First-principles data

Compound, Symmetry, System, Functional, Remark, Result
NbSi2, P6222, Mn interstitial, r²SCAN, not checked against measurements, "dissolution energy of Mn, referenced to bulk Mn 2.18 eV"
"BCl3 on the SrO-terminated, hydroxylated tetragonal SrTiO3(001) surface (3.3 nm⁻² OH bridging two Sr atoms, 3.3 nm⁻² lattice OH)", -, "coverage 0.83 per nm², reacted: split into BCl2 (on O and Sr) and Cl (on Sr), 1 B-Cl bond opened", rev-vdW-DF2//r2SCAN+rVV10, "not checked against measurements; the real surface's reconstruction is left out; the surface is metastable, as it has a lower form; other products may be lower", "energy of reactive adsorption from the gas phase, negative for exothermic adsorption -3.10 eV"
a-InZnO (In:Zn = 1:3), -, "Zn atom (neighbours O at 1.81, 1.90 and 1.92 Å; nearest metal Zn at 2.76 Å; 2.36 Å from the defect) at an O vacancy (charge +2; the missing O was bonded to 1 In and 3 Zn; nearest metals Zn at 2.4 Å, In at 2.4 Å, Zn at 2.5 Å, Zn at 2.7 Å and Zn at 2.9 Å)", HSE06 on r2SCAN geometries, such values missed their lab check; a learned potential made the glass, ⁶⁷Zn quadrupole coupling C_Q (eQV_zz/h) 58.6 MHz; quadrupolar asymmetry 0.51
cubic GaP, -, "H-O pair (H_i–O_P), charge +1, spin 1/2, about Cs symmetry, nucleus: P with 4 Ga at 2.34 to 2.36 Å, 2.34 Å from the atom with the most spin", r2SCAN on HSE06 geometries, this charge is never the stable one, N↑ − N↓ in the atom's Voronoi cell 0.043 electrons
(001) surface of SnF4, -, "reaction Sn(OCH3)2* + F* + Si(CH3)3(OCH3)(g) → Sn(OCH3)3* + SiF(CH3)3(g) at a top Sn atom (originally bonded to 6 F), 1.65 nm² surface cell", HSE06-D3(BJ)//r2SCAN+rVV10, not checked against measurements, reaction energy of the ligand's uptake -0.28 eV
"hydroxylated α-cristobalite SiO2(101) (single silanols, 4.9 OH/nm²)", -, "band of the torsion of OH bonded to Si (one mode per cell) at the reacting site before the step Hf-O-H* + SiMe3(NMe2) → Hf-O-SiMe3* + HNMe2 (earlier: HfCl4 binds at O-H and loses Cl as HCl, then H2O replaces the grafted group's Cl with OH, releasing HCl (three times)), cell area 1.6 nm²", r2SCAN+rVV10, such values missed their lab check in r2SCAN+rVV10, wave number (harmonic) 814 cm^-1
"hydroxylated α-Al2O3(0001), with 15.3 bridging OH per nm², then modified (OH replaced by Cl: 0.7 per nm²)", -, "recoil ejection of Cl from the surface, PKA: outermost Cl with 1 Cl–Al bond to the surface, direction: outward normal, cell: 1.37 nm², temperature: 0 K", r2SCAN molecular dynamics, "not checked against measurements; it probably comes clear as an ion, and the cost of making it neutral is counted", estimated outward translational energy of the desorbed Cl atom after a recoil of 6.358 eV 0.11 eV
NH2N adsorbed on Ir(100), -, -, optB88-vdW//rev-vdW-DF2, the same calculation in rev-vdW-DF2 missed its lab check, formation energy relative to NH3(g) and H2(g) 0.72 eV
4H-SiC, -, "vanadium-on-Si substitution paired with a Cl-on-C substitution, 4H polytype, charge +2, spin 1, on the quasi-cubic site of C and the quasi-cubic site of Si, about C3v symmetry, nucleus: Si with 4 C at 1.85 to 1.93 Å, 2.68 Å from the atom with the most spin, mean of 3 alike", PBEsol on HSE06 geometries, -, N↑ − N↓ in the atom's Voronoi cell 0.025 electrons
a-GaZnO (Ga:Zn = 5:1), -, "O atom (bonded to 2 Ga and 1 Zn at 1.82 to 2.07 Å), pristine, quenched model 6", HSE06 on r2SCAN geometries, such values missed their lab check; a learned potential made the glass, C_Q(¹⁷O) -7.23 MHz
Ni3Si, Pm-3m, "Pt migration by the vacancy mechanism, on Ni's site, paired with a vacancy of Ni", PBEsol on r2SCAN geometries, not checked against measurements; an upper bound; activation energies built on it missed their lab check, "migration barrier in all three dimensions 1.27 eV; peak energy of the highest impurity–vacancy exchange step, measured from the most strongly bound impurity–vacancy pair 1.07 eV"
TiO2, I41/amd, "cleavage on the (110) plane, anatase structure, cut between atomic planes 1.34 Å apart, with Ti and O outermost on both sides", r²SCAN, -, rigid-body separation energy E_sep at a crack opening of 1.05 Å 2.829 J/m2; rigid-body separation energy E_sep at a crack opening of 1.4 Å 3.547 J/m2; rigid-body separation energy E_sep at a crack opening of 1.9 Å 4.168 J/m2; rigid-body separation energy E_sep at a crack opening of 2.6 Å 4.567 J/m2; rigid-body separation energy E_sep at a crack opening of 3.6 Å 4.749 J/m2; rigid separation energy in the large-separation limit 4.806 J/m2
PtAl2, Fm-3m, "dissolved In, rich limits set by the pure elements or spontaneous vacancies, ignoring other compounds", optB86b-vdW on r2SCAN geometries, the same calculation in r2SCAN missed its lab check, "equilibrium activation energy Q for diffusion via Al vacancies in the Pt-rich limit, measured from its lowest-energy site 1.73 eV; activation energy for Al-vacancy-mediated diffusion at equilibrium under Al-rich conditions, referenced to the most stable site 3.57 eV"
SiH3CH3 adsorbate on the Si-terminated (011) surface of IrSi (axis setting b < a < c) precovered with 8.9 Cl atoms per nm², -, surface cell area 1.57 nm², optB88-vdW//rev-vdW-DF2, the same calculation in rev-vdW-DF2 missed its lab check on clean surfaces, "adsorption energy, with more negative values meaning stronger binding -0.37 eV"
"Si0.5Ge0.5(100)-(2×1) with one H on each dimer atom, then H replaced by F at 6.5 per nm²", -, "recoil ejection of Si from the surface, kick along the outward normal to the Si atom and not to its ligands, which has 3 Si-F and 1 Si-Ge bonds to the surface or its ligands and lies 0.98 Å below the highest atom, 1.22 nm² cell at 0 K, one trajectory after a recoil of 5.487 eV, the departing fragment being the kicked atoms with any ligands that hung on them, less any that have broken away", r2SCAN molecular dynamics, -, magnetization inside the outgoing fragment's atomic spheres at 29.43 fs 0.34 μB; magnetization inside the outgoing fragment's atomic spheres at 58.85 fs 0.32 μB
ZrHfO4, Pc, "vacancy-La pair (V_O–La_Zr), on the O sublattice with 1 Hf and 2 Zr neighbours, average bond length 2.11 Å, total magnetization 1 μB for q = 0 and 0 μB for q = -1", HSE06, the host also self-traps holes; such values missed their lab check, 0 K emission peak width (FWHM) for capture of a VBM hole by the -1 charge state 0.48 eV
CuAu-I ordered GaInAs2, P-4m2, "vacancy-Te pair (V_In–Te_As), chemically ordered alloy, most stable configuration at every charge state", HSE06, not checked against measurements, "relaxation volume in charge state -2 with the Fermi level at the valence band maximum -15.4 Å³; ΔV_rel (q = -2, EF = EC) -48.7 Å³; dΔE_f/dε for (001) in-plane biaxial strain (positive in tension), q = -2, εF = 0 at the VBM 154 meV/%; minimum strain derivative of the defect formation energy over orientations, uniaxial tension along [100] of the tetragonal cell, charge state -2, Fermi level at the VBM 69 meV/%; strain coefficient of the formation energy (tension positive) for uniaxial loading along [100] of the tetragonal cell with free lateral relaxation, most positive over orientations, charge -2, Fermi level at EV 82 meV/%"
a-GaZnO (Ga:Zn = 1:5), -, "Zn atom (bonded to 4 O at 1.89 to 2.08 Å), pristine, quenched model 6", HSE06 on r2SCAN geometries, such values missed their lab check; a learned potential made the glass, ⁶⁷Zn quadrupole coupling C_Q (eQV_zz/h) -27.6 MHz
clean C54 TiSi2(001) surface, -, "Si atom (in C3H9Si; bonded to 3 C, and to Si and Ti of the surface) of reacted SiMe3(OMe) (split into C3H9Si (on Si and Ti) and CH3O (on Ti)), surface concentration Γ = 0.64 nm⁻²", r2SCAN ΔSCF on r2SCAN+rVV10 geometries, "not checked against measurements; the thin slab distorts; the surface is metastable, as it has a lower form; other products may be lower", "core-level Si 2p3/2 binding-energy shift (relative to Si bonded to O and 3 C in gaseous SiMe3(OMe), after adding the adsorbate-free surface's work function) -2.46 eV; initial-state part of the Si 2p3/2 shift (relative to Si bonded to O and 3 C in gaseous SiMe3(OMe), after adding the adsorbate-free surface's work function) 0.42 eV; final-state (screening) part of the Si 2p3/2 shift (relative to Si bonded to O and 3 C in gaseous SiMe3(OMe), after adding the adsorbate-free surface's work function) -2.88 eV"
amorphous In-Zn oxide (In:Zn = 1:5), -, "O atom (bonded to 4 Zn; 3.82 Å from the defect) at interstitial H (charge -1; as a hydroxyl; nearest metals Zn at 2.3 Å, Zn at 2.5 Å, Zn at 2.5 Å, Zn at 2.5 Å and In at 2.8 Å)", r²SCAN, "such values missed their lab check; a learned potential made the glass; it may ionize in a larger cell; metals trap two of the electrons, and in HSE06 such forms are almost never as stable as charge +1; includes a lasting rearrangement of the glass", C_Q(¹⁷O) -2.01 MHz; quadrupolar asymmetry 0.80
oxygen vacancy (V_O) in amorphous indium tin oxide with In:Sn = 9:1, -, "EF = E_CBM, μ = ½E(O2)", HSE06, a learned potential made the glass; not checked against measurements, "std. dev. of formation energy over sites, q = +2 0.64 eV"
adsorbed Mg monomer on clean HfO2(-111) (monoclinic phase), -, unreacted adsorbed state, HSE06+D3(BJ)//r2SCAN+rVV10, the same calculation in r2SCAN+rVV10 missed its lab check; rests on an intact structure that is metastable against reacting with the surface, "adatom binding energy Eb, free-atom reference (positive = bound) 0.98 eV"
diffusion of the pair of substitutional Mo and a vacancy on Al sites along the Σ3 (112)[1-10] symmetric tilt grain boundary in L12 Al3Sc, -, -, RPBE, not checked against measurements, defect formation energy at the boundary minus that of the same defect in bulk Al3Sc -1.06 eV
clean Mo(110), -, "one impact of a neutral 25 eV He atom, incident perpendicular to a 0 K slab, targeted 0.1 Å from the uppermost Mo atom, undeflected path passing 0.10 Å from a top Mo atom and 1.47 Å from one 2.1 Å below the top, depths positive below and negative above the uppermost host atom", r2SCAN molecular dynamics, "one trajectory, not a mean", slab kinetic energy at 11.8 fs 3.53 eV; slab kinetic energy at 13.8 fs 3.47 eV; slab kinetic energy at 15.9 fs 3.38 eV; slab kinetic energy at 57.6 fs 1.47 eV; slab kinetic energy at 99.6 fs 1.22 eV
amorphous phase of InGaZnO4, -, "reaction Ga-O + HCl → Ga-Cl + H-O of one molecule with one Ga-O bond, at a typical 1.92 Å Ga–O bond (attacked Ga with CN = 5 to O, leaving O bound to 1 Ga + 2 Zn + 1 In, angles 102°, 105° and 109° to the bond)", rev-vdW-DF2 on r2SCAN+rVV10 geometries, the same calculation in r2SCAN+rVV10 missed its lab check on reaction energies; a learned potential made the glass; other bonds change too; the search is unsure in glasses with a metal; the molecule falls apart with no barrier; the attacked bond doesn't fully break; includes a lasting rearrangement of the glass, ΔEr with respect to the isolated gas molecule and the empty glass host (exothermic if < 0) 1.34 eV
TiRu, Pm-3m, "Li diffusion by exchange with a vacancy, substitutional on the Ru site, paired with a Ru vacancy, chemical potentials limited by the elemental phases or spontaneous vacancy formation, competing compounds neglected", RPBE on r2SCAN geometries, the same calculation in r2SCAN missed its lab check; an upper bound; diffusion in real samples may be far faster, Q with thermal equilibrium vacancies (Ru-rich limit) 6.35 eV; Q with thermal equilibrium vacancies (Ti-rich limit) 4.87 eV
Ru, P63/mmc, "unsupported (10-10) film with a thickness of 1.17 nm, made, 10 atomic layers thick, both surfaces Ru-terminated and cut 0.78 Å above the subsurface layer, ordered H overlayer of 8.7 atoms nm⁻² on top, T = 300 K, current in the [0001] direction", r²SCAN, "not checked against measurements; magnetic here, unlike the bulk, perhaps spuriously; functionals differ widely on its moments", ballistic conductance per unit width for a Fermi level shift of -0.2 eV 14.4 G₀/nm; ballistic conductance per unit width for a Fermi level shift of -0.1 eV 14.9 G₀/nm; ballistic conductance per unit width for a Fermi level shift of +0.1 eV 13.6 G₀/nm; ballistic conductance per unit width for a Fermi level shift of +0.2 eV 14.5 G₀/nm
the product complex of the gas-phase ligand exchange BBr2CH2CH3 + Zn(C2H5)2 → BBr(CH2CH3)2 + Zn(C2H5)Br, -, singlet, PBE0-D3(BJ)//ωB97X-D3(BJ), not checked against measurements, "enthalpy minus the summed enthalpies of the isolated reactants, all at 298 K -162.5 kJ/mol"
"θ_O = 0.5 ML on W(110), threefold hollow sites, (2×1)", -, "band of the antisymmetric deformation of CH3 bonded to N (mixed with the umbrella of CH3 bonded to N; 4 modes per cell) at the reacting site after the step SiMe3(NMe2) → SiMe3* + NMe2*, cell area 1.1 nm²", rev-vdW-DF2, such values missed their lab check in r2SCAN+rVV10; the product may have lower forms, mean harmonic wavenumber weighted by IR intensity 1430 cm^-1
a-InGaO (In:Ga = 1:2), -, "O atom (bonded to 3 In and 1 Ga; 2.69 Å from the defect) at an O vacancy (charge 0; the missing O was bonded to 3 In and 1 Ga; nearest metals Ga at 1.8 Å, In at 2.0 Å, In at 2.0 Å, In at 2.8 Å and In at 3.6 Å)", r²SCAN, not checked against measurements; a learned potential made the glass; with the core hole its sign may differ, "initial-state contribution to the O 1s binding energy shift from the average over O atoms in the defect-free film 0.22 eV; O 1s BE shift (initial state only, same atom, defective minus pristine) 0.10 eV"
SiO2 on InGaZnO4 (both amorphous), -, "O vacancy with 2 N in place of 2 O beside it (charge 0; 1.0 Å into the amorphous InGaZnO4 from the interface; nearest its centre are In at 2.1 Å, In at 2.5 Å and N at 2.5 Å) in a stack", PBEsol on HSE06 geometries, atoms' shifts narrowly missed their lab check; one small model of the interface; includes a wider rearrangement of the stack, "defect-induced O 1s BE shift in the initial-state approximation (one atom, 3.3 Å from the defect center) -0.09 eV; defect-induced Zn 2p BE shift in the initial-state approximation (one atom, 3.3 Å from the defect center) -0.33 eV; defect-induced Zn 2p BE shift in the initial-state approximation (one atom, 3.4 Å from the defect center) -0.10 eV; defect-induced Ga 2p BE shift in the initial-state approximation (one atom, 3.4 Å from the defect center) 0.17 eV; initial-state O 1s BE shift due to the defect for the atom with the lower of 2 distinct values 3.8 Å from its center -0.77 eV; defect-induced ΔEB(O 1s) (initial state, one atom 3.8 Å from the defect center, higher of 2 distinct values there) -0.23 eV"
Re, P63/mmc, Cr at a substitutional site, r²SCAN, -, Bader charge on Cr 0.75 e; magnetic moment on the Cr atom 2.17 μB; relaxation volume ΔV_rel -1.5 Å³; minimum Cr-Re distance 2.73 Å